Computed values

compound & space group & functional & remark & lowest optical phonon at the zone centre (negative if imaginary) [cm⁻¹] \\
\hline
Ir1 Sb2 Zr6 & #189 & MACE-MPA-0 (machine-learned potential) & - & 71.94 \\
Ca2Zr3O8 & C2/m & rigid-ion Morse (force field) & - & 137.1 \\
F2 I2 Rb2 Sr1 & #139 & PBEsol+D3 & - & 38.38 \\
F6 Fe1 Ga1 In1 & #5 & HISS & - & 28.95 \\
Ce3ZnN & P4/mmm & SevenNet-0 (machine-learned potential) & doubtful: it relaxed to a cell whose proportions differ from the given one's by over 8% & 74.87 \\
Cl3 F3 Si1 Sn1 & #12 & SevenNet-l3i5+D3(BJ) (machine-learned potential) & - & -28.68 \\
HfAg3 & P4/nmm & PET-MAD-S 1.6 (machine-learned potential) & - & 44.60 \\
ordered Sn$_{0.5}$Ge$_{0.5}$P & #122 & SevenNet-l3i5 (machine-learned potential) & doubtful: it relaxed to a cell whose proportions differ from the given one's by over 8% & -28.80 \\